Crystal & Symmetry & Theory & Result \\
\hline
orthorhombic Ni$_3$Se$_8$V$_2$ & Pbam & r2SCAN & electron density-of-states effective mass 2.5 m0; conduction-band effective DOS at room temperature 9.7e+19 cm^-3; energy separation to the next conduction band 0.00 eV; m$_h$* 1.8 m0; density of states effective mass of holes 3.8 m0; effective valence band density of states (300 K) 1.8e+20 cm^-3 \\
SrPtGa3 & I4mm & r2SCAN & N(E$_F$) 0.39 per eV per atom \\
monoclinic Hf$_4$SnV & C2/c & r2SCAN & calculated band gap including spin-orbit coupling 0.00 eV \\
orthorhombic As$_4$Ba$_3$Na$_4$ & Immm & r²SCAN+rVV10 & energy separation ΔE to the next valence band 0.15 eV \\